At the r2SCAN+rVV10 level, In-substituted m-phase HfO2 (P21/c) with an In cation fraction of 6.25% and a compensating O-vacancy fraction of 1.56% (clamped to the polar phase's (001) plane at -2% biaxial strain, in its own lowest orientation, one quasi-random Hf30In2O63 cell) (remark: not checked against measurements) shows an orientationally averaged static dielectric constant, clamped cell of 16.3, a static εzz at fixed strain, z along the film normal, the long axis along z and the twofold axis normal to z of 14.3, an average high-frequency dielectric constant ε∞ of 4.57, a minimum principal value of the static relative permittivity tensor at fixed strain of 13.8, a second-largest principal static permittivity at constant strain of 17.1 and a largest principal static dielectric constant at fixed strain of 17.9.

At the HSE06+rVV10 on r2SCAN+rVV10 geometries level, one gold atom on an unsupported 1H-MoS2 monolayer with two neighbouring columns of sulfur removed (remark: not checked against measurements; leaving the opening costs more) shows a penetration barrier through the sheet from the landing site of 2.06 eV.

According to r2SCAN meta-GGA, interstitial H near Si3N4 on polar Al0.25Ga0.75N faces (5.8 Å into the Al0.25Ga0.75N from interface 2, the N face, (000-1), of Al0.25Ga0.75N against Si3N4, bonded to 1 N at charge +1, bonded to 3 Al at charge -1) (remark: one site in one model; shallow levels aren't counted; its depth differs with its charge) has a stable charge state at the VBM of Al0.25Ga0.75N of 1 e and a stable charge q at the Al0.25Ga0.75N conduction-band edge Fermi level position of -1 e.

According to ωB97X-D3(BJ), gaseous RuH(C2H5)(NH2)Cp(CO) has a dipole moment of 2.44 D.

According to HSE06-D3(BJ)//r2SCAN+rVV10, the reaction O-H* + MoCp2H2 → O-MoH(C5H5)2* + H2 (MoCp2H2 = bis(cyclopentadienyl)dihydridomolybdenum) on amorphous Al2O3 with 7.2 OH per nm² (1.11 nm² cell) (remark: r2SCAN+rVV10 missed its lab check on barriers; one patch of a glass that a learned potential made; the slab has a lower form) has a reaction barrier from the adsorbed state of 2.77 eV and a saddle-point energy relative to the isolated reactants of 1.53 eV.

According to r2SCAN+rVV10, an isolated slab with 5 metal-atom layers built from bulk ferroelectric Pca21 Hf0.5Zr0.5O2 in the (111) orientation (polar axis c, Hf and Zr in alternate planes, with 4 H2O taken up on each face per 45 Å² cell) (remark: the same calculation in HSE06 missed its lab check; some molecules are loosely bound and turn easily; sensitive to the arrangement of H; the k-mesh can miss a band edge) has an IE from the bulk valence band edge (P⁺ face) of 5.15 eV and an ionisation energy from the bulk band edge (polarisation's negative face) of 6.60 eV.

According to r2SCAN+rVV10, monoclinic (P21/c) Hf0.5Zr0.5O2 with Ge on 3.12% of the cation sites and uncompensated vacancies on 1.56% of the O sites (stress-free, one quasi-random Zr16Hf15GeO63 cell) has a density ρ of 7.800 g/cm^3 and an effective phonon frequency of the polar modes of 347 1/cm.

At the harmonic transition-state theory on RPBE//rev-vdW-DF2 level, the surface reaction SiBrN(CH3)2_ads → N(CH3)2_ads + SiBr_ads on TaSi2(10-12), Si termination shows a log10 of the forward rate constant in s⁻¹ at 200 °C of 10.2, a log10 of the forward rate constant in s⁻¹ at 300 °C of 10.7, a log10 of the forward rate constant in s⁻¹ at 400 °C of 11.0 and a log10 of the reverse rate constant in s⁻¹ at 300 °C, per site at unit coverages of 8.4.

At the r2SCAN+rVV10 level, the reaction NH3(g) → NH2* + H* (dissociative adsorption; NH2 goes to the Ga atom and H to the N atom) at two bonded surface atoms (bare Ga and bare N) on clean GaN(11-20) (1.14 nm² cell) (remark: not checked against measurements) shows an adsorption energy before reaction (negative if bound) of -1.77 eV and a reaction energy from separated reactants to product of -1.39 eV.

According to CCSD(T)//PBE0-D3(BJ), the gas-phase reaction SiF4 + NH3 → SiF3(NH2) + HF (remark: not checked against measurements; the barrier from the reactants' complex may be much higher) has an enthalpy of activation at 298 K (one step, relative to separated reactants) of 116.5 kJ/mol.

According to r2SCAN-D4//PBE0-D3(BJ), the gas-phase reaction AlCl2(NEtMe) → AlHCl2 + MeN=CHMe (remark: not checked against measurements; the saddle lies below the separated products) has an enthalpy of activation, ΔH‡, at T = 298 K for one step of 124.4 kJ/mol.

According to PW6B95-D3(BJ)//ωB97X-D3(BJ), the gas-phase reaction Hf(CH3)2Cp2 + B(OH)(OSiH3)2 → Hf(OB(OSiH3)2)(CH3)2Cp + CpH (second reactant: a molecular model of boron's hydroxyl; surface modeled: silica) (remark: not checked against measurements; part of the path wasn't followed, so the barrier may be higher) has a singlet TS enthalpy relative to isolated reactants (T = 298 K) of 86.8 kJ/mol.

According to r2SCAN meta-GGA, the 36 Zn atoms in non-crystalline In–Ga–Zn oxide with [In]:[Ga]:[Zn] = 5:1:6 (defect-free, quenched sample 4) (remark: not checked against measurements; a learned potential made the glass) has a SD over atoms of the Zn 1s chemical shift (initial state) of 0.19 eV, a most negative initial-state Zn 1s XPS chemical shift from the mean binding energy of -0.32 eV and a largest positive deviation of the initial-state Zn 1s core-electron binding energy (CEBE) from its mean over the atoms of 0.35 eV.

At the RPBE-D3//r2SCAN+rVV10 level, pyridine adsorbed on Si(100)-(2×1), with one F on each dimer atom (coverage 0.85 per nm², intact) (remark: not checked against measurements; at best metastable, as a reacted form is lower in r2SCAN+rVV10) shows an adsorption energy (negative if bound) of -0.36 eV.

According to DD-r2SCAN, zirconium at a substitutional site (Zr_{Ge}) in Ge (germanium) (in its lowest form at each charge) has a lowest principal value of the force dipole tensor at defect charge q = 0 (positive when it dilates the crystal) of -7.1 eV, a middle principal value of the elastic dipole tensor Pij at q = 0 (positive = expands the crystal) of 7.9 eV and a largest principal value of the elastic dipole tensor in charge state 0 (positive for lattice expansion) of 7.9 eV.

At the DFT (PBEsol) level, antipolar Pbca-ZrO2 with 6.25% of the host cations replaced by germanium (clamped to the polar phase's (001) plane at 0% biaxial strain, in its own lowest orientation, one quasi-random Zr30Ge2O64 cell) (remark: not checked against measurements) shows a pseudocubic short-axis length of 4.999 Å, a length of the middle pseudocubic axis of 5.033 Å and a longest pseudocubic lattice parameter of 5.279 Å.